Calculated properties

1. NiAs-type SnCu in P63/mmc: LDA lowest optical phonon at the zone centre (negative if imaginary) 129.7 cm⁻¹
2. Mg6SeTe5 in Cmmm, biaxial ε∥ = +2.4%, (001) plane: r2SCAN (remark: doubtful) lowest optical phonon at the zone centre (negative if imaginary) -97.85 cm⁻¹
3. K4ZnP2 in R-3m, biaxial ε∥ = +1.5%, (0001) plane: PBEsol lowest optical phonon at the zone centre (negative if imaginary) 49.67 cm⁻¹
4. Zn4HgTe5 in Imm2: LDA lowest optical phonon at the zone centre (negative if imaginary) 27.99 cm⁻¹
5. Ti2CrN3 in Immm: SevenNet-l3i5 (machine-learned potential) lowest optical phonon at the zone centre (negative if imaginary) 67.25 cm⁻¹
6. Mg2CdZnO4 in P4/mmm, at 6 GPa: PBEsol lowest optical phonon at the zone centre (negative if imaginary) 111.6 cm⁻¹
7. InGaPSb in Pmm2, biaxial ε∥ = +2%, (001) plane: PBEsol lowest optical phonon at the zone centre (negative if imaginary) 53.41 cm⁻¹
8. TaNbN2 in Imm2: PET-MAD-S 1.6 (machine-learned potential) lowest optical phonon at the zone centre (negative if imaginary) 188.9 cm⁻¹
9. MoReS4, free-standing 2D crystal, biaxial strain ε∥ = -1.6%: PBE lowest optical phonon at the zone centre (negative if imaginary) 114.6 cm⁻¹
10. NaZnHCl2 in Pmmm: SevenNet-0 (machine-learned potential) lowest optical phonon at the zone centre (negative if imaginary) -109.4 cm⁻¹
11. Cd3Hg3Se2Te4 in P3m1: PET-MAD-S 1.6 (machine-learned potential) lowest optical phonon at the zone centre (negative if imaginary) 14.83 cm⁻¹
12. SiGe in P-3m1: PET-OMat-S (machine-learned potential) lowest optical phonon at the zone centre (negative if imaginary) 84.91 cm⁻¹
13. lead selenide in Cmcm: LDA lowest optical phonon at the zone centre (negative if imaginary) 34.08 cm⁻¹
14. indium phosphide in Pa-3: GFN1-xTB (tight binding) lowest optical phonon at the zone centre (negative if imaginary) 29.61 cm⁻¹
15. B13Ge2 in R-3m: r2SCAN lowest optical phonon at the zone centre (negative if imaginary) -237.8 cm⁻¹
16. CrTiTaN3 in P-3m1: PET-OMat-S (machine-learned potential) lowest optical phonon at the zone centre (negative if imaginary) 77.12 cm⁻¹
17. Ta2I in C2/m: PBEsol lowest optical phonon at the zone centre (negative if imaginary) 38.19 cm⁻¹
18. Ta2Mo2Se7Te in P3m1: PBE+D3(BJ) lowest optical phonon at the zone centre (negative if imaginary) 15.40 cm⁻¹
19. Mn3Co3Ni2N2 in Pmmm: PET-OMat-S (machine-learned potential) lowest optical phonon at the zone centre (negative if imaginary) 93.68 cm⁻¹
20. LiAg2Sb in Fm-3m: PBEsol lowest optical phonon at the zone centre (negative if imaginary) 81.97 cm⁻¹
21. TaWMo2 in Fm-3m: SevenNet-0 (machine-learned potential) lowest optical phonon at the zone centre (negative if imaginary) 74.05 cm⁻¹
22. InGaS2 in P-3m1: PET-OMAD-S+D3(BJ) (machine-learned potential) lowest optical phonon at the zone centre (negative if imaginary) 25.24 cm⁻¹
23. Al2Ge2O5 in P-3m1: rVV10 lowest optical phonon at the zone centre (negative if imaginary) -151.1 cm⁻¹
24. CoAl3 in Pm-3m, +1.2% [111] uniaxial strain: PBEsol lowest optical phonon at the zone centre (negative if imaginary) 131.6 cm⁻¹